Task: estimate the DFT-r2SCAN result for AgAlAu4 [Cmmm].
Answer: DOS at the Fermi level 0.30 per eV per atom

Task: estimate the r2SCAN+U+rVV10 result for FeO4V [P-1].
Answer: CBM effective mass 8.30 m₀

Task: estimate the DFT-r2SCAN result for CsNH2 [P1].
Answer: avg. Bader charge (Cs) 0.82 e, avg. Bader charge (N) -1.31 e and avg. Bader charge (H) 0.25 e

Q: What does DFT-r2SCAN give for ScTiAl2 [P4/mmm]?
A: The number of electrons in occupied 3d states per Sc atom is 2.0, the normalized first moment of the occupied Sc 3d projected density of states about E_F is -1.72 eV, the number of electrons in occupied 3d states per Ti atom is 2.9, the normalized first moment of the occupied Ti 3d projected density of states about E_F is -1.45 eV, the number of electrons in occupied 3p states per Al atom is 2.4 and the normalized first moment of the occupied Al 3p projected density of states about E_F is -2.73 eV.